First-principles data

compound & symmetry & case & method & remark & result \\
\hline
Ce2FeRuSi2 & P-4m2, tetragonal & - & PBEsol & doubtful & density of states within about 0.2 eV of the Fermi energy 2.083 states/eV per atom \\
In2Al2NAs3 & Pmm2, orthorhombic & -1% axial strain in the [001] direction & mBEEF & - & density of states within about 0.2 eV of the Fermi energy 0.021 states/eV per atom \\
PdPt2AsTe & P21/m & - & rMS-RPBEl & - & density of states within about 0.2 eV of the Fermi energy 0.472 states/eV per atom \\
Sc2Zn & I4/mmm, tetragonal & same cell size and shape as Sc2Ag & r2SCAN & - & density of states within about 0.2 eV of the Fermi energy 1.279 states/eV per atom; average electron speed at the Fermi level 2.063 10⁵ m/s \\
UNiSb & P63/mmc, hexagonal & - & PBEsol+SOC & doubtful: this method may have relaxed the cell to another structure than the given one & density of states within about 0.2 eV of the Fermi energy 1.708 states/eV per atom \\
VSiCSn & Pmm2, orthorhombic & - & r2SCAN & - & density of states within about 0.2 eV of the Fermi energy 0.473 states/eV per atom; spin polarization P close to the Fermi level 56.50 %; maximum local spin moment 2.535 μB \\
Ru4Au5 & I4/mmm, tetragonal & - & HSE06 & - & density of states within about 0.2 eV of the Fermi energy 0.662 states/eV per atom \\
VCu5 & Cmmm, orthorhombic & same cell size and shape as VIr5 & OFR2 & - & density of states within about 0.2 eV of the Fermi energy 0.668 states/eV per atom; spin polarization P close to the Fermi level 26.29 %; maximum local spin moment 2.091 μB \\